First-principles data

When Ta4Pt5Zn [P4/mmm] is calculated with GGA-PBEsol, the minimum optical phonon frequency ω_min at the Γ point (imaginary modes negative) is 41.60 cm^-1.